Simulation summary

V₂CP MAX phase
functional: DFT (LDA)
E_form: -0.80 eV per atom

rhombohedral In₃Ga₂As₅ (space group #160)
functional: PET-OMat-S (machine-learned potential)
E_form: -0.25 eV per atom

SnGeS2 (space group P4/nmm)
functional: DFT (r2SCAN)
remark: doubtful: it includes the strain energy of another functional's geometry
E_form: -0.19 eV per atom

tetragonal LaYAl₂O₆ (space group #121)
functional: DFT (LDA)
remark: doubtful: it includes the strain energy of another functional's geometry
E_form: -3.69 eV per atom

rhombohedral SrPbS₃ (space group #160)
functional: PET-MAD-S 1.6 (machine-learned potential)
E_form: -0.92 eV per atom

orthorhombic Co₃Al (space group #71)
functional: MACE-MPA-0 (machine-learned potential)
E_form: -0.19 eV per atom

monoclinic Ta₃SbO₁₀ (space group #6)
functional: MACE-MPA-0+D3(BJ) (machine-learned potential)
remark: doubtful
E_form: -2.62 eV per atom

α-NiS (space group P63/mmc), started as P-3m1
functional: DFT (PBE)
E_form: -0.28 eV per atom
lab value: formation enthalpy -92.8 kJ/mol (NiAs type, 298 K)